Simulation summary

OH- and NH-terminated β-Si3N4(0001) (6.0 OH/nm², 6.0 NH/nm²), bis(ethylcyclopentadienyl)ruthenium adsorbed on a full inhibitor layer of (dimethylamino)trimethylsilane (bound by SiMe3(NMe2) + H* → SiC3H9* + C2H7N; 2.0 per nm²), cell footprint 1.50 nm²
functional: transition-state theory on optB88-vdW//r2SCAN+rVV10
remark: not checked against measurements; the slab has a lower form; with estimated vibrations
log10 of the rate coefficient for molecular desorption in s⁻¹ at 150 °C: 9.4
log10 of the rate coefficient for molecular desorption in s⁻¹ at 250 °C: 11.1
log10 of the rate coefficient for molecular desorption in s⁻¹ at 350 °C: 12.3

bare W(110), tricarbonyl(trimethylenemethane)ruthenium adsorbed on a full inhibitor layer of ethanol (bound by EtOH → C2H5O* + ½ H2; 6.7 per nm²), 1.48 nm² cell
functional: transition-state theory on optB88-vdW//r2SCAN+rVV10
remark: not checked against measurements; with estimated vibrations
log10 of the rate coefficient for molecular desorption in s⁻¹ at 150 °C: 12.6

methylated a-SiO2 representing SiOCH, with surface densities of 2.8 nm⁻² for Si-CH3 and 1.4 nm⁻² for OH, H2 adsorbed on a full inhibitor layer of (diethylamino)trimethylsilane (bound by SiMe3(NEt2) + H* → SiC3H9* + C4H11N; 0.7 per nm²), cell footprint 1.45 nm²
functional: transition-state theory on ωB97M-V//r2SCAN+rVV10
remark: r2SCAN+rVV10 missed its lab check on layers' densities and losses; one patch of a glass that a learned potential made; the slab may have a lower form
log10 of the rate coefficient for molecular desorption in s⁻¹ at 150 °C: 12.8
log10 of the rate coefficient for molecular desorption in s⁻¹ at 250 °C: 12.8
log10 of the rate coefficient for molecular desorption in s⁻¹ at 350 °C: 12.8
log10 of the rate coefficient for molecular desorption in s⁻¹ at 450 °C: 12.7

Si(100)-(2×1), with one Cl on each dimer atom, GeCl4 adsorbed, 1.18 nm² cell
functional: transition-state theory on optB88-vdW//r2SCAN+rVV10
remark: not checked against measurements
log10 of the rate coefficient for molecular desorption in s⁻¹ at 150 °C: 12.3
log10 of the rate coefficient for molecular desorption in s⁻¹ at 250 °C: 13.0

amorphous Al2O3 with 7.2 OH per nm², tricarbonyl(cycloheptatriene)molybdenum adsorbed on a full inhibitor layer of aniline (bound by aniline + OH* → C6H6N* + H2O; 4.5 per nm²), less one molecule per cell,, 1.11 nm² cell
functional: transition-state theory on rev-vdW-DF2//r2SCAN+rVV10
remark: not checked against measurements; one patch of a glass that a learned potential made; the slab has a lower form; with estimated vibrations
log10 of the rate coefficient for molecular desorption in s⁻¹ at 150 °C: 12.0

bare Ru(0001) slab, inhibitor layer of C6H6 (bound by C6H6 → C6H6*), supercell area 1.57 nm², surface density 0.6 molecules per nm²
functional: transition-state theory on r2SCAN+rVV10
remark: this method missed its lab check on layers' densities and losses
log10 of the rate coefficient for molecular desorption in s⁻¹ at 150 °C: -16.8
log10 of the rate coefficient for molecular desorption in s⁻¹ at 250 °C: -10.4
log10 of the rate coefficient for molecular desorption in s⁻¹ at 350 °C: -6.0
log10 of the rate coefficient for molecular desorption in s⁻¹ at 450 °C: -2.9

clean TiN (100) facet, (1-ethyl-1,4-cyclohexadiene)(ethylbenzene)ruthenium adsorbed on a full inhibitor layer of butanethiol (bound by BuSH → C4H9S* + ½ H2; 5.6 per nm²), cell footprint 1.78 nm²
functional: transition-state theory on optB88-vdW//r2SCAN+rVV10
remark: not checked against measurements; the reference layer relaxed to a lower form; with estimated vibrations
log10 of the rate coefficient for molecular desorption in s⁻¹ at 150 °C: 11.8

bare Cu(111) slab, MoO2Cl2 adsorbed on a full inhibitor layer of butanethiol (bound by BuSH → C4H9S* + ½ H2; 6.1 per nm²), cell footprint 1.48 nm²
functional: transition-state theory on rev-vdW-DF2//r2SCAN+rVV10
remark: not checked against measurements; with estimated vibrations
log10 of the rate coefficient for molecular desorption in s⁻¹ at 250 °C: 12.9

bare Co(0001) slab, bis(ethylcyclopentadienyl)ruthenium adsorbed on a full inhibitor layer of ethanol (bound by EtOH → C2H5O* + ½ H2; 5.4 per nm²), less one molecule per cell,, cell footprint 1.47 nm²
functional: transition-state theory on r2SCAN+rVV10
remark: not checked against measurements; the reference layer relaxed to a lower form; with estimated vibrations
log10 of the rate coefficient for molecular desorption in s⁻¹ at 150 °C: 12.4

bare Mo(110), Mo(CO)6 adsorbed on a full inhibitor layer of ethanethiol (bound by EtSH → C2H5S* + ½ H2; 5.9 per nm²), 1.54 nm² cell
functional: transition-state theory on r2SCAN+rVV10
remark: not checked against measurements; with estimated vibrations
log10 of the rate coefficient for molecular desorption in s⁻¹ at 150 °C: 12.3

amorphous HfO2 with 6.7 OH/nm², full inhibitor layer of diethyl sulfide (bound by Et2S → Et2S*), supercell area 1.19 nm², surface density 2.5 molecules per nm²
functional: transition-state theory on HSE06-D3(BJ)//r2SCAN+rVV10
remark: r2SCAN+rVV10 missed its lab check on layers' densities and losses; one patch of a glass that a learned potential made; this layer may not form
log10 of the rate coefficient for molecular desorption in s⁻¹ at 150 °C: 8.0
log10 of the rate coefficient for molecular desorption in s⁻¹ at 250 °C: 9.7
log10 of the rate coefficient for molecular desorption in s⁻¹ at 350 °C: 10.9
log10 of the rate coefficient for molecular desorption in s⁻¹ at 450 °C: 11.7

hydroxylated monoclinic ZrO2(-111), with 4.5 bridging OH per nm², tetrakis(dimethylamido)hafnium adsorbed on a full inhibitor layer of (dimethylamino)trimethylsilane (bound by SiMe3(NMe2) + H* → SiC3H9* + C2H7N; 3.0 per nm²), 1.33 nm² cell
functional: transition-state theory on r2SCAN+rVV10
remark: not checked against measurements; with estimated vibrations
log10 of the rate coefficient for molecular desorption in s⁻¹ at 150 °C: 12.1